compound, symmetry, case, theory, remark, result
NbMoS3Se, P3m1, -, GFN1-xTB (tight binding), doubtful: it relaxed to a cell whose proportions differ from the given one's by over 8%; without LO-TO splitting, top zone-centre optical mode 365 cm-1
Pt2BaAs, I-42d, at p = 1 GPa, BEEF-vdW, doubtful, density of states N(E) averaged over approximately E_F ± 0.2 eV 0.306 states/eV per atom